Computed values

With RPBE ΔSCF on r2SCAN+rVV10 geometries, we obtain for a surface Pt atom (bonded to 9 Pt, and to Si of the adsorbate; 0.2 Å above the adsorbate-free surface's top heavy atom) beside the adsorbed product of the step SiH2Cl2 → SiH2Cl* + Cl* on uncovered (111) face of platinum (surface coverage 0.94 nm⁻²) (remark: its lab check passed, but had no case like this; the program warned about the relaxation's electronic state; the product may have lower forms) a Pt 4f7/2 binding energy (referenced to the Fermi level, calibrated to one measured line) of 71.64 eV and a Pt 4f7/2 CLS relative to the substrate component of 0.58 eV.